Computed values

According to r2SCAN+rVV10 and r2SCAN, C18H12N6O4Zn [C2] has a phonon frequency ω of the mode with the highest Raman intensity of 1397 cm^-1, a % of total integrated Raman intensity in the dominant peak of 13, an absolute Raman efficiency of the dominant peak of 190 ×10⁻⁹ per cm per sr, a total Raman scattering efficiency of 1500 ×10⁻⁹ per cm per sr and an orientationally averaged clamped-ion permittivity of 2.87.